DFT results

formula	space group	theory	result
praseodymium cobalt germanide PrCo₂Ge₂	I4/mmm, tetragonal	r2SCAN	occupation n_4p per Ge atom 3.0; Ge 4p-band center vs. E_F (occupied states) -3.27 eV
Cu(SCN)2	P-1	r2SCAN+rVV10	occupation n_3d per Cu atom 9.4; VBM-referenced center of mass of the occupied Cu 3d partial DOS -2.56 eV; occupation n_2p per C atom 2.1; VBM-referenced center of mass of the occupied C 2p partial DOS -4.62 eV; occupation n_2p per N atom 3.8; VBM-referenced center of mass of the occupied N 2p partial DOS -4.52 eV
cerium plutonium oxide Ce₃PuO₇	Cmcm, orthorhombic	r2SCAN+U	occupation n_5f per Pu atom 4.8; Pu 5f-band center vs. E_F (occupied states) -2.32 eV; occupation n_2p per O atom 4.7; O 2p-band center vs. E_F (occupied states) -3.87 eV
Sc6PdAu5	Cmmm	r2SCAN	occupation n_3d per Sc atom 1.8; Sc 3d-band center vs. E_F (occupied states) -2.44 eV; occupation n_4d per Pd atom 9.3; Pd 4d-band center vs. E_F (occupied states) -3.37 eV; occupation n_5d per Au atom 9.6; Au 5d-band center vs. E_F (occupied states) -5.27 eV
cesium rubidium copper arsenide CsRbCuAs	Ama2, orthorhombic	r2SCAN+rVV10	occupation n_4s per As atom 1.7; VBM-referenced center of mass of the occupied As 4s partial DOS -9.82 eV; occupation n_4p per As atom 4.6; VBM-referenced center of mass of the occupied As 4p partial DOS -1.57 eV
YSc₂Ag intermetallic	Pnma, orthorhombic	r2SCAN	occupation n_4d per Y atom 2.3; Y 4d-band center vs. E_F (occupied states) -1.23 eV; occupation n_3d per Sc atom 1.8; Sc 3d-band center vs. E_F (occupied states) -0.94 eV; occupation n_4d per Ag atom 9.7; Ag 4d-band center vs. E_F (occupied states) -5.50 eV
Sr₆Sn₂NS	Fm3̄m, cubic	r2SCAN+rVV10	occupation n_3p per S atom 5.4; S 3p-band center vs. E_F (occupied states) -3.48 eV
PrGeSi	Imma	r2SCAN	occupation n_3p per Si atom 2.8; Si 3p-band center vs. E_F (occupied states) -3.92 eV
silver vanadium iodide AgVI₃	R3̄, rhombohedral	r2SCAN+U+rVV10	occupation n_4d per Ag atom 9.9; VBM-referenced center of mass of the occupied Ag 4d partial DOS -3.39 eV; occupation n_3d per V atom 3.7; VBM-referenced center of mass of the occupied V 3d partial DOS -0.92 eV; occupation n_5p per I atom 5.4; VBM-referenced center of mass of the occupied I 5p partial DOS -2.55 eV
lanthanum yttrium rhodium silicide LaYRh₄Si₄	P4/mmm, tetragonal	r2SCAN	occupation n_4d per Rh atom 8.3; Rh 4d-band center vs. E_F (occupied states) -3.48 eV; occupation n_3p per Si atom 2.8; Si 3p-band center vs. E_F (occupied states) -3.92 eV
C₁₇H₂₂O₅S	P1, triclinic	r2SCAN+rVV10	occupation n_3p per S atom 4.1; VBM-referenced center of mass of the occupied S 3p partial DOS -2.13 eV
B19 TiPt	Pmma, orthorhombic	r2SCAN	occupation n_3d per Ti atom 2.9; Ti 3d-band center vs. E_F (occupied states) -2.24 eV; occupation n_5d per Pt atom 8.9; Pt 5d-band center vs. E_F (occupied states) -4.14 eV
La₅Ag₄Zn intermetallic	P4/mmm, tetragonal	r2SCAN	occupation n_3d per Zn atom 9.9; Zn 3d-band center vs. E_F (occupied states) -7.15 eV
TlCaVCl6	P312	r2SCAN+U+rVV10	occupation n_6s per Tl atom 2.0; VBM-referenced center of mass of the occupied Tl 6s partial DOS -3.11 eV; occupation n_6p per Tl atom 0.7; occupation n_3d per V atom 3.4; VBM-referenced center of mass of the occupied V 3d partial DOS -2.01 eV; occupation n_3p per Cl atom 5.6
low-temperature LaIr₂Si₂	-	r2SCAN	occupation n_3p per Si atom 2.7; Si 3p-band center vs. E_F (occupied states) -4.36 eV
Ca10AlTi8NbSi10O50	P-1	r2SCAN	occupation n_3p per Al atom 0.7; VBM-referenced center of mass of the occupied Al 3p partial DOS -3.93 eV; occupation n_3d per Ti atom 1.9; VBM-referenced center of mass of the occupied Ti 3d partial DOS -3.14 eV; occupation n_4d per Nb atom 2.5; VBM-referenced center of mass of the occupied Nb 4d partial DOS -3.78 eV
(H₃O)₂GeF₆·2H₂O	P2₁/c, monoclinic	r2SCAN+rVV10	occupation n_1s per H atom 0.4; VBM-referenced center of mass of the occupied H 1s partial DOS -6.30 eV; occupation n_2p per F atom 5.6; VBM-referenced center of mass of the occupied F 2p partial DOS -2.04 eV
Rb₂LuSi₄O₁₀F	P2₁/m, monoclinic	r2SCAN	occupation n_4p per Rb atom 6.0; VBM-referenced center of mass of the occupied Rb 4p partial DOS -8.32 eV; occupation n_5d per Lu atom 1.1; VBM-referenced center of mass of the occupied Lu 5d partial DOS -2.72 eV; occupation n_4f per Lu atom 14; VBM-referenced center of mass of the occupied Lu 4f partial DOS -0.86 eV
beta-LaNiSb₃	-	r2SCAN	occupation n_5d per La atom 2.2; La 5d-band center vs. E_F (occupied states) -2.71 eV; occupation n_4f per La atom 0.2; La 4f-band center vs. E_F (occupied states) -1.57 eV; occupation n_3d per Ni atom 8.9; Ni 3d-band center vs. E_F (occupied states) -2.16 eV
Fe₃Pt₁₂Cu intermetallic	P4/mmm, tetragonal	r2SCAN	occupation n_3d per Fe atom 6.4; Fe 3d-band center vs. E_F (occupied states) -4.19 eV; occupation n_5d per Pt atom 9.0; Pt 5d-band center vs. E_F (occupied states) -3.64 eV; occupation n_3d per Cu atom 9.7; Cu 3d-band center vs. E_F (occupied states) -2.24 eV
barium copper chromium sulfide BaCu₂CrS₄	I222, orthorhombic	r2SCAN	occupation n_3p per S atom 4.9; VBM-referenced center of mass of the occupied S 3p partial DOS -3.43 eV
cesium rubidium cadmium chloride CsRb₂CdCl₅	I4/mcm, tetragonal	r2SCAN+rVV10	occupation n_3p per Cl atom 5.7; VBM-referenced center of mass of the occupied Cl 3p partial DOS -1.46 eV
BaMgAgBi₂ intermetallic	I4̄m2, tetragonal	r2SCAN+rVV10	occupation n_6p per Bi atom 4.4; Bi 6p-band center vs. E_F (occupied states) -2.24 eV
rubidium neptunium plutonium telluride Rb₃NpPu₃Te₈	R3̄m, rhombohedral	r2SCAN+rVV10	occupation n_4p per Rb atom 6.0; VBM-referenced center of mass of the occupied Rb 4p partial DOS -11.23 eV; occupation n_6d per Np atom 2.3; occupation n_5f per Np atom 4.0; VBM-referenced center of mass of the occupied Np 5f partial DOS -1.12 eV; occupation n_6d per Pu atom 2.1